First-principles data

Calculations on Sc$_2$NS [R3m] with HSE yield a ΔE$_f$ of -1.98 eV atom⁻¹.
Calculations on Hg$_5$Se$_2$Te$_3$ [R3m] with MS1 yield a ΔE$_f$ of -0.22 eV atom⁻¹.
Calculations on HfZr$_2$Ru$_3$ [P4/mmm] (uniaxially strained by -4.5% along [001], zero transverse strain) with HSE yield an average DOS within approximately ±0.2 eV of the Fermi level of 0.203 states/eV per atom, an E(ε) − E(0) of 47.50 meV/atom and a uniaxial stress σ (positive in tension) of -20.67 GPa.
With GGA-PBEsol, we obtain for Al$_4$B$_2$N$_4$AsP [Cm] a ΔE$_f$ of -0.81 eV atom⁻¹.
With GGA-PBEsol, we obtain for AuAt [F-43m] a ΔE$_f$ of 0.05 eV atom⁻¹.
Calculations on Sc$_2$Se$_3$ [R-3m] with PET-OMat-S+D3(BJ) (machine-learned potential) yield a lowest zone-center optical phonon frequency (negative if imaginary) of 66.23 cm⁻¹.
With GGA-PBEsol, we obtain for In$_5$P$_4$As [I-4m2] a conduction-band effective mass of 0.03 m_0.
In the lab, unstrained GeSe2 (phase not stated) shows a refractive index of 2.65 (at 589 nm, least principal value). With r2SCAN+D3(BJ)-ATM, we obtain for GeSe$_2$ [I-42d] (+3% biaxial (110) strain at constant perpendicular cell length) an average ε$_∞$ of 6.224 and a directionally averaged long-wavelength refractive index of 2.495.
Calculations on YSH [P6$_3$/mmc] (+1% (11-20) biaxial strain) with HSE yield a lowest zone-center optical phonon frequency (negative if imaginary) of 121.2 cm⁻¹.
Calculations on CuZnGaSe$_3$ [Cm] with GGA-PBEsol (remark: without LO-TO splitting) yield an ω$_{max}$(Γ) of 259 cm⁻¹.
With GGA-PBEsol, we obtain for HfZrTi$_2$As$_2$ [I4mm] a lowest zone-center optical phonon frequency (negative if imaginary) of 105.1 cm⁻¹.
With r2SCANh+SOC, we obtain for Cd$_2$SSe [R3m] a calculated minimum direct band gap of 1.573 eV.
With r²SCAN, we obtain for Hf$_2$GaBi$_3$ [P-4m2] (-1.5% (001) biaxial strain) (remark: without LO-TO splitting) an ω$_{max}$(Γ) of 181 cm⁻¹.
With r²SCAN, we obtain for MgCdZn$_2$S$_4$ [Cm] (+1.6% (001) biaxial strain) an a-axis length of 13.27 Å, a lattice constant b of 3.991 Å, a c lattice constant of 6.766 Å, a crystallographic density D$_x$ of 3.737 g/cm3, an average nearest-neighbor distance of 2.384 Å and a min. Cd–1NN distance of 2.527 Å.
With LDA, we obtain for ZrGa2 [P6/mmm] (remark: without LO-TO splitting) an ω$_{max}$(Γ) of 310 cm⁻¹.
With MACE-MPA-0 (machine-learned potential), we obtain for MgSe [Cmc2$_1$] a volume of 27.1 Å3/atom.
Calculations on Al$_3$P$_2$As [P3m1] (at 1 GPa) with HSE yield a calculated minimum direct band gap of 3.311 eV.
With LDA, we obtain for Cr2Ir [Fd-3m] a volume of 11.8 Å3/atom.
With r²SCAN, we obtain for SbPO$_5$ [P4/nmm] a crystallographic density D$_x$ of 4.852 g/cm3, an average nearest-neighbor distance of 1.644 Å, an a-axis length of 6.424 Å, a c lattice constant of 3.860 Å and an average distance from Sb to its 5 nearest neighbors of 1.956 Å.
With GGA-PBEsol, we obtain for CaTl2Br4 [C2/m] a calculated band-gap energy of 3.06 eV.
Calculations on Zn$_5$SSe$_3$Te [Imm2] with Stillinger-Weber (force field) yield a Hill-averaged shear modulus G$_H$ of 31.52 GPa, a Young's modulus (Voigt–Reuss–Hill average) of 83.23 GPa, a VRH Poisson's ratio of 0.320, a longitudinal wave velocity of the polycrystalline aggregate of 4.822 km/s, a speed of sound (shear waves, polycrystal) of 2.481 km/s and a Debye temperature (elastic) of 288.9 K.
Calculations on B$_4$AlSb$_3$As$_2$ [Imm2] (uniaxial [001] strain of +0.75%) with AM05 yield a calculated band-gap energy of 0.00 eV.
Calculations on WAlO4 [Cmmm] (+2.4% biaxial strain in the (010) plane) with GGA-PBEsol yield an average DOS within approximately ±0.2 eV of the Fermi level of 0.229 states/eV per atom, an E(ε) − E(0) of 20.12 meV/atom and an average in-plane normal stress (+ tensile, − compressive) of 12.83 GPa.
With LC-ωPBE, we obtain for ZnSc$_2$GeN$_4$ [Pm] a calculated minimum direct band gap of 7.519 eV.
With GGA-PBEsol, we obtain for BaNbRhAs2 [I-4m2] an elastic stiffness c33 of 89.05 GPa, an elastic stiffness c44 of 24.14 GPa, an intraband plasma frequency ω$_p$ (isotropic average) of 1.885 eV, a Drude ħω_p (ab-plane component) of 2.077 eV, an ω$_p$ ∥ c of 1.424 eV and an orientationally averaged ρλ figure of merit of 33.92 10⁻¹⁶ Ω m².
With PET-OMat-S (machine-learned potential), we obtain for Ru2IrSi3 [P4/mmm] an elastic stiffness c44 of 76.98 GPa and a VRH Poisson's ratio of 0.369.
With r²SCAN, we obtain for BaPt2Zn2 [I4/mmm] an average DOS within approximately ±0.2 eV of the Fermi level of 0.347 states/eV per atom, an intraband plasma frequency ω$_p$ (isotropic average) of 4.322 eV, a Drude ħω_p (ab-plane component) of 4.489 eV, an ω$_p$ ∥ c of 3.969 eV, an orientationally averaged ρλ figure of merit of 18.68 10⁻¹⁶ Ω m² and a ρλ perpendicular to the c-axis of 17.64 10⁻¹⁶ Ω m².
With GGA-PBEsol, we obtain for YScZnAg [P4mm] an average DOS within approximately ±0.2 eV of the Fermi level of 0.948 states/eV per atom, a mean Fermi velocity ⟨v$_F$⟩ of 2.531 10⁵ m/s, a Hill-averaged shear modulus G$_H$ of 32.66 GPa, a Young's modulus (Voigt–Reuss–Hill average) of 85.95 GPa, an elastic stiffness c11 of 102.5 GPa and an elastic stiffness c12 of 63.75 GPa.
With r2SCAN+D3(BJ), we obtain for WMoS4 [Cm] an a-axis length of 12.47 Å, a lattice constant b of 3.171 Å, a c lattice constant of 5.493 Å, a crystallographic density D$_x$ of 6.305 g/cm3, an average nearest-neighbor distance of 2.399 Å and an average distance from S to its 3 nearest neighbors of 2.402 Å.
With GGA-PBEsol, we obtain for CsIF$_6$ [R-3] (-1% (10-10) biaxial strain) a volume of 19.3 Å3/atom.
With HSE, we obtain for NaBeSb [P4/nmm] a calculated band-gap energy of 1.04 eV.
Calculations on Cd$_2$Sn$_2$PAs$_3$ [C2] with SOGGA yield a bulk elastic modulus of 59 GPa.